Computed values

1. ordered Ge₀.₅Sn₀.₂₅Si₀.₂₅O₂ in P1, No. 1: PBE+D3(BJ) (remark: doubtful: the cell and its end members may not have kept one structure) energy of mixing from GeSiO4 and GeSnO4 in the C2 structure -1.433 meV/atom